Computed values

- Hf2CoIn (Fm-3m), (110) surface: r²SCAN surface energy 1.5 J/m²
- In3VO6 (R-3): HSE magnetic moment 0.0 μ_B/atom
- GaCoFe$_3$ (R$\bar{3}$m, No. 166), (11$\bar{2}$6) face: r²SCAN electron work function 4.2 eV
- Ag$_2$SiS$_3$ (Cmc2$_1$, No. 36), gap: HSE06, wavelength: 589, thickness: 500: r2SCAN with independent particles and HSE06's gap variation of the optical absorption onset with polarisation 0.23 eV, abs. coeff. (589 nm) 0.00 per μm, theoretical maximum solar cell efficiency for a film 500 nm thick 5.0 %, IPA optical dielectric constant 5.94